Computed values

formula, symmetry, case, theory, remark, result
gaseous MePO3H2, -, name: methylphosphonic acid, binary-encounter-Bethe (BEB) theory on G0W0 levels//ωB97X-D3(BJ), not checked against measurements, position of the maximum in the electron ionisation cross-section 88 eV
acetic acid adsorbed on α-cristobalite SiO2(101) with 4.9 Si-H per nm², -, "coverage 0.61 per nm², intact", RPBE-D3//r²SCAN+rVV10, "not checked against measurements; at best metastable, as a reacted form is lower in r2SCAN+rVV10", "adsorption energy, defined as E(adsorbate/surface) − E(surface) − E(free adsorbate) -0.33 eV"
diamond cubic elemental silicon, -, "nearest-neighbor Bi_Si–Pt_Si pair, global-minimum configuration found for each charge state", DD-r²SCAN, the spin is unsure, "(1+/0) donor level above the valence band 0.50 eV; d(ET − EV)/dp, +1/0 level 0 meV/GPa; shift per unit pressure of the (+1/0) trap depth measured from the conduction band edge, EC − ET -17 meV/GPa"
rock salt AlN with Ga on 8.33% of the cation sites and Y on 8.33% of the cation sites, -, "stress-free, one quasi-random Al40Ga4Y4N48 cell", r²SCAN+rVV10, -, average volume per cation 17.83 Å3
zinc blende gallium monoarsenide, F-43m, "Pd_Ga center, charge -1, spin 1, about C3v symmetry, nucleus: As with 3 Ga at 2.41 Å and 1 Pd at 2.46 Å, 2.46 Å from the atom with the most spin", DD-PBE0 on HSE06 geometries, the ground state is unsure; sensitive to the k-mesh, quadrupole coupling constant e²qQ/h of ⁷⁵As -80.0 MHz; local spin population from Voronoi analysis 0.026 electrons
the gas-phase ligand exchange Ti(CH3CH(CH3)O)4 + BH3 → TiH(CH3CH(CH3)O)3 + BH2OCH(CH3)2, -, -, ωB97M-V//ωB97X-D3(BJ), not checked against measurements, "298 K reaction enthalpy -12.2 kJ/mol; reaction Gibbs free energy (T = 100 °C, p = 1 bar) -27.0 kJ/mol; reaction Gibbs free energy (T = 200 °C, p = 1 bar) -31.6 kJ/mol; reaction Gibbs free energy (T = 300 °C, p = 1 bar) -36.2 kJ/mol; reaction Gibbs free energy (T = 400 °C, p = 1 bar) -40.9 kJ/mol"
a-InGaO (In:Ga = 3:1), -, "O atom (bonded to 4 In; 3.39 Å from the defect) at an O vacancy (charge 0; the missing O was bonded to 4 In; nearest metals In at 1.5 Å, In at 2.2 Å, In at 2.2 Å, In at 2.5 Å and In at 3.7 Å)", HSE06 on r²SCAN geometries, such values missed their lab check; a learned potential made the glass, nuclear quadrupole coupling constant C_Q of ¹⁷O -1.89 MHz
a-GaZnO (Ga:Zn = 2:1), -, "O atom (bonded to 3 Ga at 1.85 to 1.97 Å) (the higher in coupling of 2 such), defect-free, melt-quenched sample 3", HSE06 on r²SCAN geometries, such values missed their lab check; a learned potential made the glass, nuclear quadrupole coupling constant C_Q of ¹⁷O 5.45 MHz
dissociation step *CH3OH → *CH3 + *OH on the (0001) facet of Ti5Si3 terminated by both Si and Ti, -, -, r²SCAN+rVV10//rev-vdW-DF2, "not checked against measurements; run without spin, with rev-vdW-DF2's change with spin added; the program warned about an electronic state", ΔE of reaction with adsorbates at infinite separation -3.39 eV
a-Si2N2O, -, "reaction Si-N + HCl → Si-Cl + H-N of one molecule with one Si-N bond, one typical site, r(Si–N) = 1.76 Å, CN of attacked Si = 1 O + 3 N, CN of leaving N = 3 Si, θ(Si–N–Si) = 134°, 139° from the reacting bond", r²SCAN+rVV10, this method missed its lab check on reaction energies; a learned potential made the glass, "energy change on reaction, starting from the free gas and the gas-free glass (negative when favoured) 1.35 eV"
gas-phase reaction SiI(CH3)2(N(CH3)2) + HI = SiI2(CH3)(N(CH3)2) + CH4, -, -, transition-state theory with Eckart tunneling on PBE0-D3(BJ)//ωB97X-D3(BJ), the same calculation in ωB97M-V missed its lab check on rates, log₁₀ of the rate coefficient in cm³ molecule⁻¹ s⁻¹ at 100 °C in the high-pressure limit -35.5; log₁₀ of the rate coefficient in cm³ molecule⁻¹ s⁻¹ at 200 °C in the high-pressure limit -30.9; log₁₀ of the rate coefficient in cm³ molecule⁻¹ s⁻¹ at 300 °C in the high-pressure limit -27.9; log₁₀ of the rate coefficient in cm³ molecule⁻¹ s⁻¹ at 400 °C in the high-pressure limit -25.8
interstitial H near the interface of Hf0.5Zr0.5O2/SiO2 on Si(001), -, "0.7 Å into the amorphous SiO2 from interface 2, the first interface of SiO2 with Hf0.5Zr0.5O2, bonded to 1 O at charge +1, bonded to 1 Hf at charge -1, Fermi level at the VBM of Si, against H2 molecules", HISS, one site in one model; its depth differs with its charge; not checked against measurements, E_form(q = -1) 0.81 eV
amorphous InGaZnO4 with 6.9 OH per nm², -, "band of the O-H stretch of weakly hydrogen-bonded OH bonded to Ga (one mode per cell) at the reacting site before the step O-H* + SiMe3(NMe2) → O-SiMe3* + HNMe2, 1.2 nm² cell", r²SCAN+rVV10, "one small patch, and a learned potential made the glass", average length of the stretching bonds 0.969 Å; Cartesian interatomic force constant along the bond 47.1 eV/Å²; hydrogen-bonded H···O separation 2.21 Å
cubic scandium sesquioxide, Ia-3, "Ca_Sc center, substitutional site 8a, coordination number 6 with O ligands, mean bond length at the site 2.12 Å", r²SCAN with HSE06 band edges + a polaron self-interaction correction, a charge may not be stable; such peaks were too low in GaN; this method missed its lab check on levels, peak emission energy Eem for electron capture at charge 0 (if radiative) 3.75 eV
the aqueous cleavage of the Sn-O bond of Sn(CH3)(OH)2-OSn(OH)2CH3 (a cluster model of a tin-oxo resist) by HO2⁻ (keeping its O-O bond), -, "3 further explicit waters, etchant at 1 mol/L, a path on which the metal first binds the new group", B3LYP-D4/C-PCM, "this method missed its lab check; a lower path may exist; the metal has fewer neighbors than in many solids, so may react far more easily than its film; the metal may hold too few waters; ωB97M-V's barriers on metals are below measured ones; forms with a further bridge, which can be much lower, were left out", Gibbs energy change at 25 °C on going from the structure at the foot of the ωB97M-V barrier to the one at its top 35.2 kJ/mol
t-phase HfO2 (P42/nmc) with 12.5% Tb (cation-site basis) and 3.12% compensating O vacancies (O-site basis), -, "cell and ions relaxed to zero stress, single Hf28Tb4O62 SQS cell", r2SCAN, "the same calculation in r2SCAN+rVV10 missed its lab check; the tetragonal cell is distorted, and is tetragonal only on average", energy relative to the polar orthorhombic Pca2_1 phase -8.7 meV per formula unit
all-amorphous Al2O3-on-InGaZnO4 stack, -, added Sn atom (bonded to 6 O at 1.98 to 2.21 Å; 2.7 Å into the amorphous InGaZnO4 from the interface) at Sn on Ga's site with added H (charge +2; 2.0 Å into the amorphous InGaZnO4 from the interface) in a stack, r²SCAN ΔSCF on HSE06 geometries, atoms' shifts narrowly missed their lab check; one small model of the interface; includes a wider rearrangement of the stack, "Sn 3d5/2 photoelectron binding energy Eb (from the a-InGaZnO4 valence-band top, scale anchored to one experimental line) 485.13 eV"
ordered Hf0.5Zr0.5O2, Pc, "Ag_Hf center, total spin moment of 1 μB in the 0 charge state and 0 μB in the -1 charge state", r2SCAN, "the host also self-traps holes; such barriers missed their lab check, and real ones can be far lower", "classical hole capture barrier at charge -1 from the configuration coordinate diagram 0.00 eV; nonradiative hole capture barrier in the Marcus approximation, charge state -1 before capture 0.01 eV"
2H-molybdenum(IV) selenide, P6_3/mmc, Fe_i center, HSE06, -, Fe–Se nearest-neighbour bond length for charge +2 2.55 Å; Fe–Se nearest-neighbour bond length for charge +1 2.29 Å; Fe–Se nearest-neighbour bond length for charge 0 2.30 Å; Fe–Se nearest-neighbour bond length for charge -1 2.31 Å
the reaction MoF5* → MoF4* + F* on Mo(110) precovered with 10.7 Si per nm², -, 1.12 nm² cell, harmonic transition-state theory on r²SCAN+rVV10//rev-vdW-DF2, "the same calculation in rev-vdW-DF2 missed its lab check on clean surfaces' barriers; may be too fast, as any rise to the separated fragments isn't counted", log10 of the reaction probability per gas-surface collision at 300 °C 0.0
Hf, P63/mmc, interstitial Li, PBEsol on r²SCAN geometries, not checked against measurements, "dissolution energy of Li, referenced to bulk Li 2.87 eV"
amorphous GaF3, -, "reaction Ga* + 3 F* + 2 Zn(C2H5)2(g) → Ga vacancy + GaF(C2H5)2(g) + 2 ZnF(C2H5)(g) at a top Ga atom (originally bonded to 5 F), simulation cell with a 1.39 nm² cross-section parallel to the surface", HSE06-D3(BJ)//r²SCAN+rVV10, r2SCAN+rVV10 missed its lab check on which materials etch; one site of one small amorphous model, energy change of the overall reaction per etched atom 1.90 eV
bixbyite In2O3, Ia-3, "Al on In's site next to Ga on In's site, charge +1, spin 1/2, on the In site with 6 O at a mean 2.18 Å and the In site with 6 O at a mean 2.19 Å, about C1 symmetry, nucleus: In with 6 O at 2.12 to 2.22 Å, 2.22 Å from the atom with the most spin", r²SCAN on HSE06 geometries, -, indium-115 quadrupole coupling constant eQV_zz/h -104 MHz; local spin population from Voronoi analysis -0.008 electrons
gas-phase dissociative ionization e⁻ + W(CO)4(PMe3) → W(CO)4 + PMe3⁺ + 2 e⁻, -, -, r²SCAN-D4//ωB97X-D3(BJ), not checked against measurements, 0 K thermochemical limit for the reaction 9.75 eV
dissociation step *Co(CO)2(NO) → *Co(CO)2 + *NO on the (110) facet of CoSi2 terminated by both Co and Si, -, -, harmonic transition-state theory on RPBE//rev-vdW-DF2, -, decadic logarithm of the forward rate coefficient in s⁻¹ at 200 °C 11.7; decadic logarithm of the forward rate coefficient in s⁻¹ at 300 °C 12.1; decadic logarithm of the forward rate coefficient in s⁻¹ at 400 °C 12.4
adsorbate-free β-Ga2O3(010), -, "surface Ga atom (bonded to 3 O, and to N of the adsorbate; 0.2 Å below the adsorbate-free surface's top heavy atom) beside reacted trisilylamine (split into H8NSi3 (on Ga and O) and H (on Ga)), surface coverage 0.73 nm⁻²", PBEsol ΔSCF on r²SCAN+rVV10 geometries, "its lab check passed, but had no case like this; the surface is metastable, as it has a lower form; other products may be lower", Ga 2p3/2 CLS relative to the substrate component 0.10 eV
a-InZnO (In:Zn = 1:2), -, "Zn atom (bonded to 4 O; 2.76 Å from the defect) at an O vacancy holding one H (charge +1; as H on metal; the missing O was bonded to 1 In and 3 Zn; nearest metals Zn at 1.9 Å, Zn at 1.9 Å, In at 2.4 Å, Zn at 2.8 Å and In at 3.0 Å)", r2SCAN, such values missed their lab check; a learned potential made the glass; includes a lasting rearrangement of the glass, ⁶⁷Zn quadrupolar coupling constant C_Q 19.3 MHz; η (EFG) 0.26
AlP (F-43m) with a substitutional carbon concentration of 1.5×10²¹ cm⁻³ (6.25% of the aluminum sublattice), -, "periodic charge-neutral doping, pristine r2SCAN lattice constants, SOC not included", LAK on r²SCAN geometries, not checked against measurements, computed average energy above Ev of the dopant-induced gap band in the minority-spin channel 2.17 eV; computed offset from the valence band maximum to the lower edge of the minority-spin in-gap dopant band 1.93 eV; computed energy from the top of the valence band to the top of the minority-spin impurity band within the bandgap 2.26 eV; occupancy of the minority-spin in-gap impurity band 3 %; degree of localisation on C of the minority-spin impurity band in the gap 22 %; fraction of the minority-spin in-gap impurity band localized on the nearest neighbors of C 40 %
"hydroxylated α-Al2O3(0001), with 15.3 bridging OH per nm²", -, "band of the antisymmetric Mo-Cl stretch of Cl bonded to Mo (2 modes per cell) at the reacting site before the step O-MoCl4* + H2O → O-MoCl3(OH)* + HCl (earlier: MoCl5 binds at O-H and loses Cl as HCl), 1.4 nm² cell", PBEsol, "such values missed their lab check in r2SCAN+rVV10; less sure, as it couples to atoms that were held", intensity-weighted ⟨ν̃_harm⟩ 382 cm-1
freestanding (001)-oriented tetragonal HfO2 (P42/nmc) thin film with a thickness of 6 cation layers, -, "2 O replaced with 2 NH per face per 25 Å² surface unit cell, indices based on a 3.6 × 3.6 × 5.2 Å unit cell", LDA on r²SCAN+rVV10 geometries, not checked against measurements; the bare film is only metastable; it may have no barrier to the lower form; only metastable, "total-energy change per substitution of NH for O on the bare film, with uptake of NH3 and release of H2O (negative when energetically favoured) 0.999 eV"
cubic diamond (carbon), -, "nearest-neighbor S_C–Si_C pair, charge -1, spin 1/2, about Cs symmetry, nucleus: S with 3 C at 1.72 to 1.97 Å and 1 Si at 1.93 Å, part of the defect, 1.97 Å from the atom with the most spin", r²SCAN on HSE06 geometries, the isotropic part lacks core polarization, ³³S Fermi contact hyperfine coupling 155 MHz; anisotropic ³³S hyperfine parameter b (A∥ = a + 2b) 21.9 MHz
the reaction HfH(cyclo[CCHCHCHCH])Cp(NH)Cl* → HfHCp(NH)Cl* + cyclo[CCHCHCHCH]* on Hf/N-terminated HfN(100), -, -, harmonic transition-state theory on optB88-vdW//rev-vdW-DF2, the same calculation in rev-vdW-DF2 missed its lab check on barriers; the saddle has no imaginary mode on a rigid slab, "decadic logarithm of the forward rate coefficient in s⁻¹ at 200 °C -5.9; decadic logarithm of the forward rate coefficient in s⁻¹ at 300 °C -2.6; decadic logarithm of the forward rate coefficient in s⁻¹ at 400 °C -0.4; log₁₀(k_−1/s⁻¹), reverse step, per site with θ = 1 for each reacting adsorbate, T = 300 °C 1.9"